{"compound": "Y2RhB10", "space_group": "Pbam", "system": "(041) surface, ending in 3 B over 2 B", "method": "r2SCAN", "work function [eV]": 4.3}
{"compound": "MgZn7O8", "space_group": "Cm", "system": "interstitial O", "method": "r2SCAN with HSE06 band edges", "remark": "further charges may be stable", "unpaired electrons (charge +1)": 1, "unpaired electrons (charge 0)": 0.00, "unpaired electrons (charge -2)": 0.00}
{"compound": "Br1 Cu1 Hg1 Se1", "space_group": "Pmma, #51", "system": "Br-on-Se antisite (Br_Se), in equilibrium with the phases into which the crystal would decompose", "method": "r2SCAN+rVV10 with HSE06 band edges", "formation energy with Fermi level at valence band top (charge +1) [eV]": 0.11, "formation energy with Fermi level at valence band top (charge -1) [eV]": 1.87}
{"compound": "O5 Sb1 V1", "space_group": "C2/c, #15", "system": "(110) face, top layer O (out of VO), then V (out of VO) and O, from the bulk band edges", "method": "HSE06", "ionization potential [eV]": 10.7}
{"compound": "Ta3 Te2", "space_group": "I4/mmm, #139", "method": "r2SCAN+rVV10", "calculated layer band gap [eV]": 0.00}
{"compound": "CdxZn1−xTe (x = 0.886)", "space_group": "F-43m, #216", "system": "random solid solution", "method": "HSE06", "calculated band gap [eV]": 1.6}
{"compound": "BaGeSiS4", "space_group": "P21/m", "system": "Al on Si's site", "method": "HSE06", "remark": "further charges may be stable", "transition level above valence band (+1/-1) [eV]": 0.80, "transition level below conduction band (+1/-1) [eV]": 2.60}
{"compound": "Hg1 Mg2 Se5 Zn2", "space_group": "I-4m2, #119", "system": "(001) face, top layer a half layer of Hg, then Se, from the bulk band edges", "method": "HSE06", "ionization potential [eV]": 5.8}